First-principles data

Within r²SCAN, the (0 0 1) surface of magnesium ferrite (MgFe₂O₄) [P2/c, no. 13] (remark: may be polar) is found to have a surface formation energy of 1.5 J m-2.

C3 Hf4 Pb2 [P3̄m1, no. 164] was studied in r²SCAN, where its volume equals 18 Å³/atom.

Within r²SCAN, Co1 Ni1 Si4 Tc2 Th2 [Ibam, no. 72] is found to have a formation energy from the elements of -0.8 eV per atom.

CuGe2SiSbTe [P3m1] was studied in r2SCAN+rVV10, where its formation energy from the elements equals 0.0 eV per atom.

Within r²SCAN, F1 La1 O3 Si1 [P6̄2c, no. 190] is found to have a bulk elastic modulus of 113 GPa.

Sc7ZrV7O28(CO4) [Fmm2] was studied in HSE, where its theoretical electronic band gap equals 3.8 eV.

Within r²SCAN, the (110) surface of CsGaS2-mC16 [C2/c] is found to have a surface formation energy of 0.1 J m-2.

As1 O3 Sb1 [P2₁/c, no. 14] was studied in HSE, where its theoretical electronic band gap equals 4.3 eV.

Within r2SCAN+rVV10, Rh2O3 [R-3c] is found to have a bulk elastic modulus of 259 GPa.

Within r2SCAN+rVV10, Ca2ZnN2 [I4/mmm] is found to have a net spin moment of 0.0 μ_B/atom.

Within r2SCAN+rVV10, K2 Mg1 S4 Si1 [I4̄2m, no. 121] is found to have a volume of 23 Å³/atom.

Cd9Te7Se2 [P-4m2] was studied in a learned potential, Reuss's bound at 300 K, on a structure that the potential relaxed and DFT didn't, where its bulk modulus in the Reuss approximation at 300 K computed with a machine-learned force field equals 37.8 GPa.